Calculated properties

HSE06 hybrid DFT gives a hafnium dopant on a gallium site in zinc blende GaP (charge 0, spin 1/2, about D2 symmetry, nucleus: P with 4 Ga at 2.35 to 2.36 Å, 5.97 Å from the atom with the most spin, mean of 4 alike) a net spin on the atom (in its Voronoi cell) of 0.003 electrons.
HSE06-D3//r2SCAN+rVV10 gives Ru(EtCp)2 adsorbed on fluorinated monoclinic HfO2(001), with 7.6 bridging F per nm² (coverage 0.95 per nm², intact) (remark: not checked against measurements; one of several forms of this termination; the surface is metastable, as it has a lower form) an adsorption energy (negative if bound) of -1.16 eV.
r2SCAN+rVV10 predicts that an In atom (in C2H7InNO; bonded to O and N, and to 2 O of the surface) of the adsorbed product of the step O-In(NMe2)2* + H2O → O-In(NMe2)(OH)* + HNMe2 (earlier: In(NMe2)3 monomer binds at O-H and loses NMe2 as HNMe2) on hydroxylated wurtzite ZnO(0001), with 5.6 bridging OH per nm² (coverage 0.92 per nm²) (remark: the slab has an unscreened polarization field; the product may have lower forms) has a bond length In-O of 2.01 Å, a bond length In-N of 2.21 Å, a shortest bond length In-O (to the surface) of 1.98 Å, a longest bond length In-O (to the surface) of 2.14 Å and a height above the adsorbate-free surface's top heavy atom of 1.6 Å.
r2SCAN+rVV10 on rescaled rev-vdW-DF2 geometries gives substitutional Sc at a site 2.5 Å below the Cu(110) surface (remark: the same calculation in rev-vdW-DF2 missed its lab check on pure metals) a substitution energy (Sc taken from solid Sc, Cu returned to solid Cu) of -0.28 eV and a segregation energy (from the like site 3.7 Å deep, negative if this site is favored) of -0.30 eV.
LAK on r2SCAN geometries gives a Zn atom (bonded to 4 O; to 5 O without the defect; 3.87 Å from the defect) at an O vacancy holding one H (charge +1; as H on metal; the missing O was bonded to 2 In and 2 Zn; nearest metals Zn at 2.0 Å, In at 2.1 Å, In at 2.1 Å, Ga at 3.7 Å and Ga at 3.7 Å) in amorphous multicomponent oxide with In, Ga and Zn cations in a mole ratio of 5:1:6 (remark: such values missed their lab check; a learned potential made the glass; includes a lasting rearrangement of the glass) a quadrupole coupling C_Q of ⁶⁷Zn of 26.0 MHz.
LAK on r2SCAN geometries predicts that a Ga atom (with a share of the trapped electrons; neighbours O at 1.86, 1.89 and 1.94 Å; nearest metal Ga at 2.47 Å; 3.79 Å from the defect) at interstitial H (charge -1; as a hydroxyl; nearest metals Zn at 2.4 Å, Zn at 2.5 Å, Ga at 2.6 Å, Zn at 2.7 Å and Ga at 3.2 Å) in amorphous gallium-zinc oxide (1:2 Ga:Zn) (remark: such values missed their lab check; a learned potential made the glass; the structure isn't a minimum in HSE06; metals trap two of the electrons, and in HSE06 such forms are almost never as stable as charge +1; includes a lasting rearrangement of the glass) has a quadrupole coupling C_Q of ⁷¹Ga of -22.3 MHz and a field-gradient asymmetry η of 0.23.
PBEsol on HSE06 geometries predicts that a cobalt dopant on a titanium site in anatase TiO2 (charge 0, spin 1/2, about C2v symmetry, nucleus: Ti with 6 O at 1.94 to 1.96 Å, 3.74 Å from the atom with the most spin, mean of 2 alike) (remark: not checked against measurements; a lower, rearranged state exists) has a quadrupole coupling eQVzz/h of ⁴⁷Ti of 10.8 MHz.
HSE06 hybrid DFT predicts that H-decorated O vacancy near the interface of amorphous SiO2 on amorphous InGaZnO4 (5.6 Å into the amorphous SiO2 from interface 1) (remark: one site in one model; a lower state of another sort isn't counted; not checked against measurements) has a binding energy (positive if bound) relative to a free H atom (Fermi level at the CBM of amorphous InGaZnO4) of 3.44 eV.
HSE06 hybrid DFT predicts that interstitial O near the a-HfO2/a-In3GaZn2O8 interface (4.3 Å into the amorphous In3GaZn2O8 from interface 2, bonded to 1 In + 2 O at charge +2, bonded to 3 In + 1 Zn at charge -2) (remark: one site in one model; a metastable level; the glass itself may hold the carrier; includes a wider rearrangement of the stack; not converged with the cell's size; this method missed its lab check) has a transition level above valence band of amorphous In3GaZn2O8 (0/-1) of 1.82 eV, a transition level below conduction band of amorphous In3GaZn2O8 (0/-1) of 0.45 eV, a transition level above valence band of amorphous HfO2 (0/-1) of 1.95 eV, a transition level below conduction band of amorphous HfO2 (0/-1) of 3.60 eV, a transition level above valence band of amorphous In3GaZn2O8 (-1/-2) of 0.87 eV and a transition level below conduction band of amorphous In3GaZn2O8 (-1/-2) of 1.39 eV.
optB88-vdW//rev-vdW-DF2 gives the reaction SiIOH* → SiOH* + I* on Mo/Si-terminated tetragonal MoSi2(110) (remark: not checked against measurements) a reaction energy (each species adsorbed separately) of -0.20 eV.
r2SCAN+rVV10 predicts that the reaction N2H4(g) → NH2* + NH2* (dissociative adsorption; NH2 goes to the In rest atom and NH2 to the In adatom) at an adatom and the nearest rest atom (bare In and bare In) on InN (0001) surface, 2×2, In adatoms, otherwise adsorbate-free (1.30 nm² cell) (remark: a structure isn't fully relaxed) has a N-In distance at the transition state (a bond that the reaction forms, shorter of two) of 2.22 Å, a N-In distance at the transition state (a bond that the reaction forms, longer of two) of 2.28 Å, a N-N distance at the transition state (a bond that the reaction breaks) of 1.90 Å and a lower bound on the transition state's imaginary frequency of 467 cm-1.
r2SCAN+rVV10 gives the etch step O2(g) → O (on 1 Mo and 1 S) + O (on 3 Mo) (O2 breaking its O-O bond) on MoS2 monolayer missing one top S in every 16 (1.40 nm² cell) a O-O distance at the transition state (a bond that the reaction breaks) of 1.90 Å and a lower bound on the transition state's imaginary frequency of 482 cm-1.
LC-ωPBE-D3(BJ)/SMD//B3LYP-D4 with no outer waters gives ligand substitution in aqueous medium ([RuO(OH)4] + C2H2O4 ⇄ [RuO2(C2O4)(H2O)] + 2 H2O) (ligand, in any protonation state: oxalate) (remark: not checked against measurements, and ωB97M-V/SMD's mean absolute error on binding constants is 9.3 log units) a log10 of the equilibrium constant at 25 °C of 1.2.
transition-state theory on HSE06-D3(BJ)//r2SCAN+rVV10 with a ωB97M-V cluster correction predicts that the etch step (*Ge)2(*GeH)Ge• + CH2F2(g) → (*Ge)2(*GeH)GeF + CH2F(g) (the dangling bond taking F from CH2F2) on H-Ge(100) surface (2×1, 1 H on each dimer atom) (1.28 nm² cell) (remark: r2SCAN+rVV10 missed its lab check on barriers; semilocal DFT tends to lower or remove radicals' barriers) has a log10 of the rate of crossing the barrier in s⁻¹ (from the gas at 1 Torr, per free site, 25 °C) of -21.5, a log10 of the rate of crossing the barrier in s⁻¹ (from the gas at 1 Torr, per free site, 250 °C) of -10.9, a log10 of the rate of crossing the barrier in s⁻¹ (from the gas at 1 Torr, per free site, 600 °C) of -5.0, a log10 of the rate constant of crossing the barrier in s⁻¹ (from the adsorbed state, 25 °C) of -14.2 and a log10 of the rate constant of crossing the barrier in s⁻¹ (from the adsorbed state, 250 °C) of -2.6.
DD-PBE0 on HSE06 geometries predicts that a cobalt dopant on a germanium site in argutite (GeO2) (charge -2, spin 3/2, about D2h symmetry, nucleus: O with 3 Ge at 1.87 to 1.90 Å, 4.46 Å from the atom with the most spin, mean of 8 alike) has an isotropic ¹⁷O hyperfine coupling a of -0.54 MHz, an axial ¹⁷O hyperfine coupling b (A∥ = a + 2b) of -0.21 MHz, a quadrupole coupling eQVzz/h of ¹⁷O of 8.07 MHz and a net spin on the atom (in its Voronoi cell) of 0.002 electrons.
r2SCAN meta-GGA gives an In atom (bonded to 6 O; 3.75 Å from the defect) at an O vacancy holding two H (charge 0; as two H on metals; the missing O was bonded to 2 In, 1 Ga and 1 Zn; nearest metals In at 2.0 Å, In at 2.2 Å, Ga at 2.3 Å, Zn at 2.8 Å and Ga at 3.3 Å) in amorphous multicomponent oxide with In, Ga and Zn cations in a mole ratio of 3:1:2 (remark: not checked against measurements; a learned potential made the glass; includes a lasting rearrangement of the glass; with the core hole its sign may differ) an initial-state In 1s binding-energy shift (relative to its element's mean in the defect-free film) of -0.15 eV and an initial-state In 1s binding-energy shift (relative to the same atom without the defect) of 0.07 eV.
DLPNO-CCSD(T)/CBS//B3LYP-D4 plus ωB97M-V/SMD solvation predicts that the aqueous reaction HOOCCOOH + Ge(OH)3(OGe(OH)3) → Ge(OH)3(OC(O)(C(O)(OH))) + Ge(OH)4 (undissociated molecules at 1 mol/L in pure water, no explicit solvent) (remark: checked against only a few measurements) has a Gibbs energy of reaction at 25 °C of 10.3 kJ/mol.
PBEsol on HSE06 geometries predicts that a rhodium dopant on a silicon site in 3C-SiC (3C polytype, charge -1, spin 1, about Cs symmetry, nucleus: C with 3 Si at 1.84 to 1.87 Å and 1 Rh at 2.02 Å, 2.02 Å from the atom with the most spin, the higher in isotropic coupling's size of 2 such) (remark: the ground state is unsure) has an isotropic ¹³C hyperfine coupling a of 0.31 MHz, an axial ¹³C hyperfine coupling b (A∥ = a + 2b) of 3.51 MHz and a net spin on the atom (in its Voronoi cell) of 0.089 electrons.
RPBE on r2SCAN geometries predicts that vacancy-assisted magnesium migration in AlTa2C (No. 194) (on Al's site, paired with a vacancy of Al) (remark: the same calculation in r2SCAN missed its lab check) has an activation energy of diffusion at a fixed vacancy concentration of 0.85 eV.
r2SCAN ΔSCF on r2SCAN+rVV10 geometries predicts that a Sb atom (in C4H10O2Sb; bonded to 2 O, and to N of the surface) of the adsorbed product of the step N-H* + Sb(OEt)3 → N-Sb(OEt)2* + EtOH on β-Si3N4(0001) (6.0 NH2/nm², 6.0 NH/nm²) (coverage 0.67 per nm²) (remark: not checked against measurements; the product may have lower forms; less sure, as electrons probably drifted into a level that the hole pulls down) has a core-level Sb 3d5/2 binding-energy shift (relative to Sb bonded to 3 O in gaseous Sb(OEt)3) of -1.85 eV and a final-state (screening) part of the Sb 3d5/2 shift (relative to Sb bonded to 3 O in gaseous Sb(OEt)3) of -1.13 eV.
PBEsol on r2SCAN geometries predicts that amorphous Sc2O3 with one added Rh atom (Fermi level at mid-gap) (remark: not checked against measurements; a learned potential made the glass) has a most stable charge state of 1 e.
rev-vdW-DF2 predicts that subsurface O interstitial at the Al-terminated NiAl(100) surface (1.5 O atoms/nm², most stable site 2.15 to 4.3 Å deep) (remark: this method missed its lab check on pure metals) has an energy relative to O on the surface of 3.04 eV.
HSE06-D3(BJ) on r2SCAN+rVV10 geometries gives a GaS/CuBiP2S6 heterostructure (monolayer on polar monolayer) (√3×√3 on 1×1 cells, rotated by 30°, the polar layer strained to fit, the polar layer's dipole away from GaS, which lies on its side without the Cu) (remark: not checked against measurements) an electrostatic potential step (vacuum above minus below) of -0.286 V.
r2SCAN meta-GGA gives AlN (space group P63mc) with 1.39% Te occupancy of the N sites (6.7×10²⁰ Te atoms per cm³) (periodic array of neutral dopants, at the undoped r2SCAN lattice, site symmetry m, no spin-orbit coupling) (remark: not checked against measurements; the valence band edge is ill-defined) a calculated mean energy of the minority-spin Te p level in the gap (above the valence band edge) of 0.55 eV, a calculated bottom of the minority-spin Te p level in the gap (above the valence band edge) of 0.34 eV, a calculated top of the minority-spin Te p level in the gap (above the valence band edge) of 0.76 eV, a filling of the minority-spin Te p level in the gap of 100 % and a share on Te of the minority-spin Te p level in the gap of 39 %.